Computed values

reaction CH₃C(O)OOH + GeH₂(GeH₃)₂ → CH₃COOH + GeH₂(GeH₃)(OGeH₃) in aqueous solution, undissociated molecules at 1 mol/L in pure water, no explicit solvent by ωB97M-V/SMD//B3LYP-D4 (remark: checked against only a few measurements) => Gibbs free energy of reaction at 25 °C -344.9 kJ/mol, reaction electronic energy -349.1 kJ/mol
reaction H₂O₂ + Si(OH)₃(OHfF₃) → HfF₃(OOH) + Si(OH)₄ in aqueous solution, undissociated molecules at 1 mol/L in pure water, no explicit solvent by DLPNO-CCSD(T)/CBS//B3LYP-D4 plus ωB97M-V/SMD solvation (remark: checked against only a few measurements) => Gibbs free energy of reaction at 25 °C 3.1 kJ/mol
the aqueous reaction SiF(NHSiH3)3 + H3PO4 → SiH3(NH2) + SiF(NHSiH3)2(OP(O)(OH)2), undissociated molecules at 1 mol/L in pure water, no explicit solvent by r2SCAN-D4/SMD//B3LYP-D4 (remark: checked against only a few measurements) => Gibbs free energy of reaction at 25 °C -29.8 kJ/mol
the aqueous reaction H2O + SiF3(OB(OH)2) → B(OH)3 + SiF3(OH), undissociated molecules at 1 mol/L in pure water, no explicit solvent by ωB97M-V/C-PCM//B3LYP-D4 (remark: checked against only a few measurements) => Gibbs free energy of reaction at 25 °C -14.0 kJ/mol
conversion of H₃PO₄ and In(OH)₂(SbH₂)(H₂O) to P(O)(OH)₂(OIn(OH)₂(H₂O)) and SbH₃ in aqueous medium, undissociated molecules at 1 mol/L in pure water, no explicit solvent by ωB97M-V/SMD//B3LYP-D4 (remark: checked against only a few measurements) => Gibbs free energy of reaction at 25 °C 10.4 kJ/mol, reaction electronic energy 0.6 kJ/mol
the aqueous reaction H3PO4 + As(OH)2(OAs(OH)2) → P(O)(OH)2(OAs(OH)2) + As(OH)3, undissociated molecules at 1 mol/L in pure water, no explicit solvent by ωB97M-V/C-PCM//B3LYP-D4 (remark: checked against only a few measurements) => Gibbs free energy of reaction at 25 °C -3.0 kJ/mol
reaction of Si(OH)₃(OB(OH)₂) with NH₂OH in water to yield B(OH)₂(ONH₂) and Si(OH)₄, undissociated molecules at 1 mol/L in pure water, no explicit solvent by LC-ωPBE-D3(BJ)/SMD//B3LYP-D4 (remark: checked against only a few measurements) => Gibbs free energy of reaction at 25 °C -3.3 kJ/mol
aqueous reaction HF + [BF2(OH)(OSiH3)]⁻ → [BF3(OH)]⁻ + SiH3(OH), undissociated molecules at 1 mol/L in pure water, no explicit solvent by PBE0-D3(BJ)/SMD//B3LYP-D4 (remark: ωB97M-V favors borates' fluorination far too much, to judge by measurements; the continuum hydrates HF too weakly; continuum solvation is poor at so high a charge) => Gibbs free energy of reaction at 25 °C -46.5 kJ/mol
aqueous reaction H3PO4 + Si(OSiH3)3(OP(O)(OH)2) → Si(OSiH3)2(OP(O)(OH)2)2 + SiH3(OH), undissociated molecules at 1 mol/L in pure water, no explicit solvent by LC-ωPBE-D3(BJ)/SMD//B3LYP-D4 (remark: checked against only a few measurements) => Gibbs free energy of reaction at 25 °C -4.1 kJ/mol
step [Al(OH)₃(NH₂)]⁻ + HCl → [AlCl(OH)₃]⁻ + NH₃ in aqueous medium, undissociated molecules at 1 mol/L in pure water, no explicit solvent by r2SCAN-D4/SMD//B3LYP-D4 (remark: checked against only a few measurements) => Gibbs free energy of reaction at 25 °C -128.2 kJ/mol
reaction of Ge(OH)₃(OGeF₂(OH)) with HCl in water to yield GeF₂Cl(OH) and Ge(OH)₄, undissociated molecules at 1 mol/L in pure water, no explicit solvent by r2SCAN-D4/SMD//B3LYP-D4 (remark: checked against only a few measurements) => Gibbs free energy of reaction at 25 °C -23.9 kJ/mol
the aqueous reaction CH3C(O)OOH + SiH(SiH3)(OSiH3)2 → CH3COOH + Si(OH)(SiH3)(OSiH3)2, undissociated molecules at 1 mol/L in pure water, no explicit solvent by ωB97M-V/C-PCM//B3LYP-D4 (remark: checked against only a few measurements) => Gibbs free energy of reaction at 25 °C -447.9 kJ/mol
reaction Si(OH)₂(OSiH₃)(CH₂CH₃) + H₂O → Si(OH)₃(CH₂CH₃) + SiH₃(OH) in aqueous solution, undissociated molecules at 1 mol/L in pure water, no explicit solvent by ωB97M-V/C-PCM//B3LYP-D4 (remark: checked against only a few measurements) => Gibbs free energy of reaction at 25 °C 7.5 kJ/mol
reaction HF + Si(OH)₃(CH₂Cl) → CH₃Cl + SiF(OH)₃ in aqueous solution, undissociated molecules at 1 mol/L in pure water, no explicit solvent by LC-ωPBE-D3(BJ)/SMD//B3LYP-D4 (remark: checked against only a few measurements; the continuum hydrates HF too weakly) => Gibbs free energy of reaction at 25 °C -141.3 kJ/mol
the aqueous reaction H3PO4 + In(OH)2(NHIn(OH)2(H2O))(H2O) → P(O)(OH)2(OIn(OH)2(H2O)) + In(OH)2(NH2)(H2O), undissociated molecules at 1 mol/L in pure water, no explicit solvent by ωB97M-V/C-PCM//B3LYP-D4 (remark: checked against only a few measurements) => Gibbs free energy of reaction at 25 °C -37.2 kJ/mol
the aqueous reaction HCl + SiH(SiH3)3 → SiHCl(SiH3)2 + SiH4, undissociated molecules at 1 mol/L in pure water, no explicit solvent by ωB97M-V/SMD//B3LYP-D4 (remark: checked against only a few measurements) => Gibbs free energy of reaction at 25 °C -77.0 kJ/mol, reaction electronic energy -73.9 kJ/mol
reaction H₂O + Si(SiH₃)(OSiH₃)₃ → Si(OH)(OSiH₃)₃ + SiH₄ in aqueous solution, undissociated molecules at 1 mol/L in pure water, no explicit solvent by ωB97M-V/SMD//B3LYP-D4 (remark: checked against only a few measurements) => Gibbs free energy of reaction at 25 °C -125.1 kJ/mol, reaction electronic energy -111.5 kJ/mol
the aqueous reaction Si(CH3)(OSiH3)3 + HF → CH4 + SiF(OSiH3)3, undissociated molecules at 1 mol/L in pure water, no explicit solvent by ωB97M-V/SMD//B3LYP-D4 (remark: checked against only a few measurements; the continuum hydrates HF too weakly) => Gibbs free energy of reaction at 25 °C -127.2 kJ/mol, reaction electronic energy -124.4 kJ/mol
reaction Nb(O)(OH)₂(ONb(O)(OH)₂) + H₂O = 2 Nb(O)(OH)₃ in aqueous medium, undissociated molecules at 1 mol/L in pure water, no explicit solvent by LC-ωPBE-D3(BJ)/SMD//B3LYP-D4 (remark: checked against only a few measurements) => Gibbs free energy of reaction at 25 °C 6.3 kJ/mol
aqueous reaction H3PO4 + H8O7Si5 (SMILES O[Si]12O[SiH2]O[SiH](O[SiH2]O1)O[SiH2]O2) → H11O11PSi5 (SMILES O=P(O)(O)O[Si]1(O)O[SiH2]O[SiH](O[SiH2]O)O[SiH2]O1), undissociated molecules at 1 mol/L in pure water, no explicit solvent by LC-ωPBE-D3(BJ)/SMD//B3LYP-D4 (remark: checked against only a few measurements) => Gibbs free energy of reaction at 25 °C 14.3 kJ/mol
the aqueous reaction SiF(NHSiH3)3 + H2SO4 → SiH3(NH2) + SiF(NHSiH3)2(OS(O)2(OH)), undissociated molecules at 1 mol/L in pure water, no explicit solvent by ωB97M-V/SMD//B3LYP-D4 (remark: checked against only a few measurements) => Gibbs free energy of reaction at 25 °C -32.9 kJ/mol, reaction electronic energy -39.6 kJ/mol
HF + Y(OH)₂(OSi(OH)₃)(H₂O) = Si(OH)₄ + YF(OH)₂(H₂O) (aqueous, left to right), undissociated molecules at 1 mol/L in pure water, no explicit solvent by DLPNO-CCSD(T)/CBS//B3LYP-D4 plus ωB97M-V/SMD solvation (remark: checked against only a few measurements; the continuum hydrates HF too weakly) => Gibbs free energy of reaction at 25 °C -43.1 kJ/mol
HBr + Zn(OH)(OZn(OH)(H₂O)₂)(H₂O)₂ = ZnBr(OH)(H₂O)₂ + Zn(OH)₂(H₂O)₂ (aqueous, left to right), undissociated molecules at 1 mol/L in pure water, no explicit solvent by ωB97M-V/SMD//B3LYP-D4 (remark: checked against only a few measurements) => Gibbs free energy of reaction at 25 °C -69.6 kJ/mol, reaction electronic energy -48.6 kJ/mol
reaction of Hf(OH)₃(NHHf(OH)₃) with H₂O₂ in water to yield Hf(OH)₃(OOH) and Hf(OH)₃(NH₂), undissociated molecules at 1 mol/L in pure water, no explicit solvent by r2SCAN-D4/SMD//B3LYP-D4 (remark: checked against only a few measurements) => Gibbs free energy of reaction at 25 °C -66.9 kJ/mol
reaction HF + SiH(OH)(SiH₃)(SnH₃) → SiF(OH)(SiH₃)(SnH₃) + H₂ in aqueous solution, undissociated molecules at 1 mol/L in pure water, no explicit solvent by r2SCAN-D4/SMD//B3LYP-D4 (remark: checked against only a few measurements; the continuum hydrates HF too weakly) => Gibbs free energy of reaction at 25 °C -112.2 kJ/mol
the aqueous reaction HCl + Sn(OH)3(OIn(OH)2(H2O)) → InCl(OH)2(H2O) + Sn(OH)4, undissociated molecules at 1 mol/L in pure water, no explicit solvent by LC-ωPBE-D3(BJ)/SMD//B3LYP-D4 (remark: checked against only a few measurements) => Gibbs free energy of reaction at 25 °C -87.7 kJ/mol
the aqueous reaction H3PO4 + In(OH)2(OIn(OH)2(H2O))(H2O) → P(O)(OH)2(OIn(OH)2(H2O)) + In(OH)3(H2O), undissociated molecules at 1 mol/L in pure water, no explicit solvent by ωB97M-V/C-PCM//B3LYP-D4 (remark: checked against only a few measurements) => Gibbs free energy of reaction at 25 °C 2.3 kJ/mol
reaction CH₃C(O)OOH + GeH(GeH₃)₃ → CH₃COOH + GeH(GeH₃)₂(OGeH₃) in aqueous solution, undissociated molecules at 1 mol/L in pure water, no explicit solvent by DLPNO-CCSD(T)/CBS//B3LYP-D4 plus ωB97M-V/SMD solvation (remark: checked against only a few measurements) => Gibbs free energy of reaction at 25 °C -341.5 kJ/mol
conversion of SiF₂(OSiH₃)₂ and H₃PO₄ to SiF₂(OSiH₃)(OP(O)(OH)₂) and SiH₃(OH) in aqueous medium, undissociated molecules at 1 mol/L in pure water, no explicit solvent by ωB97M-V/SMD//B3LYP-D4 (remark: checked against only a few measurements) => Gibbs free energy of reaction at 25 °C 22.4 kJ/mol, reaction electronic energy 15.6 kJ/mol
reaction HF + SiH(NH₂)₂(NHSiH₃) → SiH₃(NH₂) + SiHF(NH₂)₂ in aqueous solution, undissociated molecules at 1 mol/L in pure water, no explicit solvent by LC-ωPBE-D3(BJ)/SMD//B3LYP-D4 (remark: checked against only a few measurements; the continuum hydrates HF too weakly) => Gibbs free energy of reaction at 25 °C -79.2 kJ/mol
the aqueous reaction CH3C(O)OOH + SiH2(OH)(SiH2OH) → CH3COOH + SiH2(OH)(OSiH2OH), undissociated molecules at 1 mol/L in pure water, no explicit solvent by PBE0-D3(BJ)/SMD//B3LYP-D4 (remark: checked against only a few measurements) => Gibbs free energy of reaction at 25 °C -544.8 kJ/mol
aqueous reaction H2O + H14OSi9 (SMILES O[Si]12[SiH2][SiH]3[SiH2][SiH]([SiH2][SiH]1[SiH2]3)[SiH2]2) → H16O2Si9 (SMILES O[Si]1(O)[SiH2][SiH]2[SiH2][SiH]([SiH3])[SiH2][SiH]1[SiH2]2), undissociated molecules at 1 mol/L in pure water, no explicit solvent by ωB97M-V/SMD//B3LYP-D4 (remark: checked against only a few measurements) => Gibbs free energy of reaction at 25 °C -75.4 kJ/mol, reaction electronic energy -97.1 kJ/mol